Computed values

- m-HfO2, native Hf interstitial, charge +3, spin 1/2, about C1 symmetry, nucleus: O with 3 Hf at 2.00 to 2.08 Å, 3.98 Å from the atom with the most spin: DD-PBE0 on HSE06 geometries Fermi contact hyperfine coupling a_iso of ¹⁷O -1.03 MHz, anisotropic ¹⁷O hyperfine coupling constant b (A∥ = a + 2b) -2.75 MHz, ¹⁷O quadrupolar coupling constant CQ -1.26 MHz, spin density integrated over the atom's Voronoi cell 0.019 electrons
- low quartz (SiO2), complex of an interstitial F atom and O-site N, charge +1, spin 1/2, about C1 symmetry, nucleus: O with 2 Si at 1.58 to 1.63 Å, 2.73 Å from the atom with the most spin: r2SCAN on HSE06 geometries (remark: in a test radical the isotropic part was over 25% off the all-electron value) Fermi contact hyperfine coupling a_iso of ¹⁷O -1.79 MHz, anisotropic ¹⁷O hyperfine coupling constant b (A∥ = a + 2b) -5.17 MHz